## Cd2NF [R-3m], neutral F vacancy defect, 28-atom simulation cell
PBEsol results
remark: doubtful
average DOS within approximately ±0.4 eV of the Fermi level: 0.139 states/eV per atom

## HfTiGe2Te8 [Cm]
HSE06 results
computed E_g (direct): 0.777 eV

## HfTa2O6 [I4/mmm]
PBEsol results
lattice parameter a: 3.537 Å
lattice parameter c: 14.79 Å
calculated density: 11.42 g cm⁻³
average nearest-neighbour interatomic distance: 2.148 Å
shortest nearest-neighbor distance: 2.142 Å

## MoAg [P21/m]
PBEsol results
average DOS within approximately ±0.4 eV of the Fermi level: 0.562 states/eV per atom

## Mg2CdZnO4 [P4mm], Cl incorporated on the O sublattice (next to 1 Cd, 1 Mg and 4 Zn), substitution level 1/16
PBE results
substitution energy E_sub: 2.7 eV

## Pd4Te3SeS4 [P1]
HSEsol results
computed band gap: 1.0 eV

## VW2Si6 [Immm]
PBEsol results
E_f: -0.5 eV atom⁻¹

## WMoSeTe3 [Imm2]
optB88-vdW results
directionally averaged hole effective mass (harmonic mean): 0.606 mₑ